DFT results

compound, system, functional, remark, mean energy of the Tl s level in the conduction band (above the valence band edge) [eV], bottom of the Tl s level in the conduction band (above the valence band edge) [eV], top of the Tl s level in the conduction band (above the valence band edge) [eV], filling of the Tl s level in the conduction band [%], share on Tl of the Tl s level in the conduction band [%]
"In2O3 (cubic, Ia-3) with 6.25% Tl occupancy of the In sublattice (1.9×10²¹ cm⁻³)", "periodic array of neutral dopants, site beside 6 O, at the undoped r2SCAN lattice, site symmetry 2, no spin-orbit coupling", HSE06 on r2SCAN geometries, "not checked against measurements; another form is close in energy, and other methods may prefer it", 5.40, 5.39, 5.41, 0.0, 35